First-principles data

polar orthorhombic (Pca21) HfO2 with Er on 6.25% of the cation sites and compensating vacancies on 1.56% of the O sites, (001) film, -2% biaxial strain, Hf30Er2O63 SQS cell, homogeneous polarization switching via Pbcm with O crossing the cation planes by HSE06 on r²SCAN+rVV10 geometries (remark: 4f levels left out) => calculated electronic band gap (at the transition state) 4.56 eV